Task: estimate the AM05 result for Y3Cu3Al2In (Amm2) (remark: doubtful: it includes the strain energy of another functional's geometry).
Answer: energy of mixing from YCuIn and YCuAl in the P-62m structure 1.927 meV/atom